Formula  Symmetry  Method  Result
tetragonal Ti2TaMo2S2  I4/mmm  DFT-r2SCAN  flat-surface solar absorptance 46 %; plasmonic FOM (−Re ε/Im ε) at 633 nm 0.00; reflectance (633 nm) 52 %; daylight transmittance at a film thickness of 10 nm 28 %; ΔR between polarizations at 633 nm 0 points; plasma frequency anisotropy ωp,mid/ωp,max along the principal axes 1
orthorhombic Rb2Au3  Immm  DFT-r2SCAN  flat-surface solar absorptance 57 %; plasmonic FOM (−Re ε/Im ε) at 633 nm 0.00; reflectance (633 nm) 36 %; daylight transmittance at a film thickness of 10 nm 43 %; ΔR between polarizations at 633 nm 37 points; plasma frequency anisotropy ωp,mid/ωp,max along the principal axes 0.94
cubic Y2MgPt  Fm-3m  DFT-r2SCAN  flat-surface solar absorptance 46 %; plasmonic FOM (−Re ε/Im ε) at 633 nm 0.51; reflectance (633 nm) 46 %; daylight transmittance at a film thickness of 10 nm 62 %
Li2ZnSb  F-43m  r2SCAN+rVV10  flat-surface solar absorptance 43 %; plasmonic FOM (−Re ε/Im ε) at 555 nm 0.68; reflectance (555 nm) 60 %; daylight transmittance at a film thickness of 10 nm 35 %; ΔR between polarizations at 555 nm 0 points; plasma frequency anisotropy ωp,mid/ωp,max along the principal axes 1
orthorhombic SrMgAl2  Cmcm  DFT-r2SCAN  flat-surface solar absorptance 43 %; plasmonic FOM (−Re ε/Im ε) at 300 nm 0.83; reflectance (300 nm) 59 %; daylight transmittance at a film thickness of 10 nm 29 %
hexagonal CaHgPb  P63mc  DFT-r2SCAN  flat-surface solar absorptance 42 %; plasmonic FOM (−Re ε/Im ε) at 532 nm 0.30; reflectance (532 nm) 68 %; daylight transmittance at a film thickness of 10 nm 11 %; ΔR between polarizations at 532 nm 4 points; plasma frequency anisotropy ωp,mid/ωp,max along the principal axes 1
tetragonal indium monobismuthide  P4/nmm  DFT-r2SCAN  flat-surface solar absorptance 27 %; plasmonic FOM (−Re ε/Im ε) at 1550 nm 0.00; reflectance (1550 nm) 66 %; ΔR between polarizations at 1550 nm 5 points; plasma frequency anisotropy ωp,mid/ωp,max along the principal axes 1
tetragonal SrAu2Ge2  I4/mmm  DFT-r2SCAN  flat-surface solar absorptance 43 %; plasmonic FOM (−Re ε/Im ε) at 633 nm 0.00; reflectance (633 nm) 43 %; daylight transmittance at a film thickness of 10 nm 29 %; ΔR between polarizations at 633 nm 0 points; plasma frequency anisotropy ωp,mid/ωp,max along the principal axes 0.75
tetragonal Pd9Hg2Pb  I4mm  DFT-r2SCAN  flat-surface solar absorptance 35 %; plasmonic FOM (−Re ε/Im ε) at 633 nm 0.48; reflectance (633 nm) 64 %; daylight transmittance at a film thickness of 10 nm 26 %
tetragonal BaTe6  P4/mmm  r2SCAN+rVV10  flat-surface solar absorptance 26 %; plasmonic FOM (−Re ε/Im ε) at 633 nm 7.27; reflectance (633 nm) 65 %
LiAcSb2Te  P4/nmm  r2SCAN+rVV10  flat-surface solar absorptance 43 %; plasmonic FOM (−Re ε/Im ε) at 1064 nm 2.34; reflectance (1064 nm) 67 %; daylight transmittance at a film thickness of 10 nm 68 %; ΔR between polarizations at 1064 nm 70 points
hexagonal LiCuAl  P63/mmc  DFT-r2SCAN  flat-surface solar absorptance 25 %; plasmonic FOM (−Re ε/Im ε) at 250 nm 1.59; reflectance (250 nm) 68 %; daylight transmittance at a film thickness of 10 nm 34 %; ΔR between polarizations at 250 nm 4 points; plasma frequency anisotropy ωp,mid/ωp,max along the principal axes 0.92
trigonal Pd2In3  P-3m1  DFT-r2SCAN  flat-surface solar absorptance 39 %; plasmonic FOM (−Re ε/Im ε) at 800 nm 0.00; reflectance (800 nm) 55 %; daylight transmittance at a film thickness of 10 nm 23 %
orthorhombic SrCuSn2  Cmcm  DFT-r2SCAN  flat-surface solar absorptance 45 %; plasmonic FOM (−Re ε/Im ε) at 800 nm 0.05; reflectance (800 nm) 54 %; daylight transmittance at a film thickness of 10 nm 29 %; ΔR between polarizations at 800 nm 22 points; plasma frequency anisotropy ωp,mid/ωp,max along the principal axes 0.98
orthorhombic ZrSn2  Fddd  r2SCAN+rVV10  flat-surface solar absorptance 43 %; plasmonic FOM (−Re ε/Im ε) at 800 nm 0.00
SrPd2Si2  I4/mmm  DFT-r2SCAN  flat-surface solar absorptance 36 %; plasmonic FOM (−Re ε/Im ε) at 633 nm 1.00; reflectance (633 nm) 67 %; daylight transmittance at a film thickness of 10 nm 51 %
cubic LuPd2Cd  Fm-3m  DFT-r2SCAN  flat-surface solar absorptance 28 %; plasmonic FOM (−Re ε/Im ε) at 633 nm 0.84; reflectance (633 nm) 58 %; daylight transmittance at a film thickness of 10 nm 54 %; ΔR between polarizations at 633 nm 0 points; average interband ε2 from 800 to 2500 nm 12.2
BaPt2B2  Cmcm  DFT-r2SCAN  flat-surface solar absorptance 65 %; plasmonic FOM (−Re ε/Im ε) at 633 nm 0.00; reflectance (633 nm) 20 %; daylight transmittance at a film thickness of 10 nm 68 %
cubic SrTl3  Pm-3m  DFT-r2SCAN  flat-surface solar absorptance 15 %; plasmonic FOM (−Re ε/Im ε) at 532 nm 2.67; reflectance (532 nm) 84 %; daylight transmittance at a film thickness of 10 nm 39 %; ΔR between polarizations at 532 nm 0 points
tetragonal BaHg2Tl7  P4/mmm  r2SCAN+rVV10  flat-surface solar absorptance 21 %; plasmonic FOM (−Re ε/Im ε) at 633 nm 1.30; reflectance (633 nm) 80 %; daylight transmittance at a film thickness of 10 nm 24 %; ΔR between polarizations at 633 nm 1 points
tetragonal Sr2CoScPO3  P4/nmm  DFT-r2SCAN  flat-surface solar absorptance 74 %; plasmonic FOM (−Re ε/Im ε) at 633 nm 0.00; reflectance (633 nm) 24 %; daylight transmittance at a film thickness of 10 nm 66 %; ΔR between polarizations at 633 nm 8 points; plasma frequency anisotropy ωp,mid/ωp,max along the principal axes 1
Nb3Te  Pm-3n  r2SCAN+rVV10  flat-surface solar absorptance 39 %; a* − b* -7
tetragonal CaPt2Al2  I4/mmm  DFT-r2SCAN  flat-surface solar absorptance 28 %; plasmonic FOM (−Re ε/Im ε) at 633 nm 1.19; reflectance (633 nm) 75 %; daylight transmittance at a film thickness of 10 nm 36 %; ΔR between polarizations at 633 nm 6 points; average interband ε2 from 800 to 2500 nm 34.7
trigonal Ca5Hf2Ta2N8  P-3m1  r2SCAN+rVV10  flat-surface solar absorptance 60 %; plasmonic FOM (−Re ε/Im ε) at 633 nm 0.00; reflectance (633 nm) 15 %; daylight transmittance at a film thickness of 10 nm 73 %; ΔR between polarizations at 633 nm 7 points; plasma frequency anisotropy ωp,mid/ωp,max along the principal axes 1